[HSE] Ag2 Fe1 La5(010) slab in Pbam, film 6.1 angstroms in thickness: workfunction = 3.07 eV
[HSE] Mg5 Sb1(100) slab in Cmmm, film 8.9 angstroms in thickness: workfunction = 3.82 eV
[HSE] Mg1 Rh5 Zr4(101) slab in P4/mmm, film 12.7 angstroms in thickness: workfunction = 3.38 eV
[r²SCAN] UFe2Si2 in I4/mmm, (100) surface, 7.8 Å film (remark: doubtful): workfunction = 4.17 eV
[r²SCAN] CrB-type MnB(001) slab, film 13.2 angstroms in thickness: workfunction = 4.52 eV
[r²SCAN] Mo1 Nb2 S6, nanosheet: workfunction = 6.22 eV
[r²SCAN] Hf1 S2 Se2 Ta1, nanosheet: workfunction = 5.04 eV
[BLYP] Ga1 Mg1 Pd2(110) slab in Fm-3m, film 6.5 angstroms in thickness: workfunction = 3.71 eV
[AM05] HfRuGa in P-62m, (10-10) surface, 18.2 Å film: workfunction = 3.96 eV
[PBEsol+SOC] Fe5Co in P-3m1, (11-20) surface, 4.0 Å film: workfunction = 4.86 eV
[GGA-PBEsol] Al1 Co2 Ni1 Pt2, (110)-oriented film, ~8 Å thick: workfunction = 5.08 eV
[BEEF-vdW] MnPt2Al4 in R-3m, (10-11) surface, 10.8 Å film: workfunction = 4.52 eV
[HISS] Ag1 Ba1 Cu1 Sb2, (100)-oriented film, slab thickness of about 7 Å, indexed in the ordered cell, Cu atoms nearest the surface replaced with Au: workfunction = 4.26 eV
[DFT-LDA] MnSbTe in P3m1, sheet, 3 layers (remark: doubtful): workfunction = 5.02 eV
[DFT-LDA] Ca1 Ni4 Sb2(100) slab in P4_2/mnm, film 7.5 angstroms in thickness: workfunction = 4.28 eV
[r²SCAN] Ag1 Al3 Ge2 La3(10-10) slab in P-62m, film 18.9 angstroms in thickness: workfunction = 2.35 eV